Calculated properties

With ωB97X-D3(BJ), we obtain for the W(CH3)6···HCOOH precursor complex on the gas-phase protolysis pathway to W(HCOO)(CH3)5 + CH4 (spin singlet) a W-C distance (bond that the reaction breaks) of 2.23 Å, a W-C Mayer bond order (bond that the reaction breaks) of 1.04, a H-O distance (bond that the reaction breaks) of 0.98 Å, a H-O Mayer bond order (bond that the reaction breaks) of 0.90, a W-O distance (bond that the reaction forms) of 2.43 Å and a W-O Mayer bond order (bond that the reaction forms) of 0.26.